First-principles data

BaZnAsF (P4/nmm), temperature: 300 by Boltzmann equation in r2SCAN+rVV10 -> isotropic average of the lattice thermal conductivity tensor at room temperature (Boltzmann transport, r2SCAN meta-GGA) 4.77 W/(m K)
ZnGaSbTe (R3m), temperature: 300, grain: 50 by Boltzmann equation in r2SCAN+rVV10 -> isotropic average of the lattice thermal conductivity tensor at room temperature (Boltzmann transport, r2SCAN meta-GGA) 16.62 W/(m K), phonon thermal conductivity of a polycrystal with 50 nm grains at room temperature from r²SCAN with van der Waals interactions 5.5 W/(m K)
Ba2GeSe4 (P21/m), temperature: 300 by Boltzmann equation in r2SCAN+rVV10 -> isotropic average of the lattice thermal conductivity tensor at room temperature (Boltzmann transport, r2SCAN meta-GGA) 0.66 W/(m K), lowest directional κ_L at room temperature (r2SCAN, phonon BTE) 0.59 W/(m K), max/min LTC anisotropy at room temperature (DFT-r2SCAN + BTE) 1.26, mean fractional phonon linewidth ⟨Γ/ω⟩ at room temperature from vdW-corrected r²SCAN 4.0 %, relative coherence contribution to the lattice thermal conductivity at room temperature (dispersion-corrected r2SCAN) 20 %
NbS2F2 (P-1), temperature: 300 by Boltzmann equation in r2SCAN+D4 -> isotropic average of the lattice thermal conductivity tensor at room temperature (Boltzmann transport, r2SCAN meta-GGA) 13.36 W/(m K), lowest directional κ_L at room temperature (r2SCAN, phonon BTE) 1.92 W/(m K), r2SCAN BTE coherent share of κ_lat at room temperature 1 %